Computed values

| formula | system | theory | remark | log₁₀ k_eff (effective rate per bond in s⁻¹, equilibrium with 1 bar gas, 400 °C) | log₁₀ k_eff (effective rate per bond in s⁻¹, equilibrium with 1 bar gas, 900 °C) |
|---|---|---|---|---|---|
| amorphous HfSiO4 | reaction Si-O + NH3 → Si-NH2 + H-O of one molecule with one Si-O bond, at one 1.59 Å bond picked as typical, with the attacked Si bonded to 4 O, and the leaving O to 1 Si and 1 Hf at an angle of 157° to the bond | transition-state theory on r²SCAN+rVV10 | not checked against measurements; a learned potential made the glass; other bonds change too; the search is unsure in glasses with a metal; the attacked bond doesn't fully break; a higher saddle may lie on the way; no tunnelling or back reaction | -10.9 | -1.3 |